Calculated properties

CaAg2F4 (space group Cmmm)
functional: r²SCAN
heat of formation: -2.35 eV atom⁻¹

Mg2InSn3 (space group P4/mmm)
functional: r²SCAN
heat of formation: -0.01 eV atom⁻¹

Ta7Nb5 (space group Immm)
functional: r²SCAN
heat of formation: 0.00 eV atom⁻¹

LiNi3Ge (space group Cmcm)
functional: r²SCAN
heat of formation: -0.23 eV atom⁻¹

Ti4Nb4Mo3 (space group C2/m)
functional: r²SCAN
heat of formation: -0.04 eV atom⁻¹

Pd7CuSb2 (space group I4/mmm)
functional: r²SCAN
heat of formation: -0.28 eV atom⁻¹

C5H4O2 (space group Pna21)
functional: r2SCAN+rVV10
heat of formation: -0.29 eV atom⁻¹

Ti2Rh3Sn2 (space group R3m)
functional: r²SCAN
heat of formation: -0.75 eV atom⁻¹

LaPd3O4 (space group Pm-3n)
functional: r²SCAN
heat of formation: -1.54 eV atom⁻¹

CrNi5 (space group P-62m)
functional: r²SCAN
heat of formation: 0.06 eV atom⁻¹

NaLaS2 (sodium lanthanum disulfide) (space group R-3m)
functional: r2SCAN+rVV10
heat of formation: -2.13 eV atom⁻¹

MgCu2Au (space group Pmmn)
functional: r²SCAN
heat of formation: -0.21 eV atom⁻¹